DFT results

Task: estimate the r²SCAN on r²SCAN+rVV10 geometries result for a polar o-phase (Pca21) Hf0.5Zr0.5O2 (001) film with 4 layers of metal ions and vacuum on both sides (polar along c, Hf and Zr ordered in alternate layers, after adsorption of 2 H2O on each face of the 26 Å² cell) (remark: not checked against measurements; it may have no barrier to the lower form; sensitive to the arrangement of H; only metastable).
Answer: vacuum level of the positively polarized surface relative to the negatively polarized surface -0.57 eV